compound  space group  functional  ε′(633 nm)  imaginary part of the dielectric constant at a wavelength of 633 nm
PdIrSr₂N  #123  r2SCAN  -0.33  10
Sc₆GeS₅  #12  r2SCAN  2.9  3.9
BiLu₂O₂  #139  r2SCAN  0.12  0.53
EuSn  Cmcm  r2SCAN  10  12
AcAu2In2  I4/mmm  r2SCAN  -5.9  17
Ga₃AuCa  #63  r2SCAN  -4.0  15
Zr₂ScSr₃As₆  #12  r2SCAN+rVV10  4.2  12
IrCoFeNb  #47  r2SCAN  16  49
ZnCuRh₂  #8  r2SCAN  -2.8  28
In₂ZnPd₈  #12  r2SCAN  -7.4  18
Ir3In2Sn2  C2/m  r2SCAN  -2.7  14
Rh5In3  Cmmm  r2SCAN  -6.7  22
Ga₃U  #221  r2SCAN  6.1  31
ZnRu₃Ti₄  #47  r2SCAN  10  31
AlIrCaSi₂  #119  r2SCAN  7.7  21
Sn₆AcLa  #123  r2SCAN  -17  20
Mg4IrZn2  R-3m  r2SCAN  -8.3  29
Al₇Ca₂  #166  r2SCAN  -14  27
Mg4AgZn3  R-3m  r2SCAN  -32  12
CaGaSb  Cmcm  r2SCAN+rVV10  19  7.4
PtIr₂Sc₃  #123  r2SCAN  -7.4  10
AlBaGe₃  #42  r2SCAN  6.6  21
InRh₃La₂  #166  r2SCAN  -0.98  24
Zr2ZnSb3  P-4m2  r2SCAN  6.0  14
Al₄Au₃La₂Si  #115  r2SCAN  1.5  19
Ga₂Pd₄FeMn  #123  r2SCAN  -4.1  12
Ni₂NdAs₂  #139  r2SCAN  -2.7  14
CuTi₂Sb₃  #115  r2SCAN  9.1  18
Zn₆Au₂Ag  #12  r2SCAN  -20  14
Ir₃NiHf₄  #139  r2SCAN  -2.7  13
PaHCl₂  #194  r2SCAN+rVV10  1.8  1.3
PtBaSi  #198  r2SCAN  6.6  14